LDA (VWN) gives Fe3Si (triiron silicide) (Fm-3m) ([001] axis strained uniaxially by -1.2%) a computed Eg of 0.0 eV. When unstrained Fe3Si (Fm-3m) is measured, the band gap is 0 eV (metallic, no gap).